Calculated properties

Compound; System; Functional; Remark; Net Co growth per cycle (100 °C) [atoms/nm²]; Net Si growth per cycle (100 °C) [atoms/nm²]; Net Co growth per cycle (200 °C) [atoms/nm²]; Net Si growth per cycle (200 °C) [atoms/nm²]; Net Co growth per cycle (300 °C) [atoms/nm²]; Net Si growth per cycle (300 °C) [atoms/nm²]
CoSi2 thermal ALD (Co(acac)2 → SiHCl3 → H2) on Co/Si-terminated CoSi2(110); doses: 10 Pa for 2 s then 100 Pa for 10 s then 100 Pa for 10 s, with 5 s purges, acac: acetylacetonate; a mean-field microkinetic model on r2SCAN+rVV10//rev-vdW-DF2 (worse than guessing on published processes); "this model missed its lab check; the model has no sink for the precursor's carbon, so any that stays limits growth; some by-products' volatility is assumed; the precursor may be bound too weakly, as this method favours another spin; saturation is unsure, as dense layers rebuild the surface; no growth of CoSi2, with solid SiO2 favoured; that may be false, as this functional puts deposition too far uphill"; 0.00; 0.00; 0.0050; 0.010; 0.00; 0.00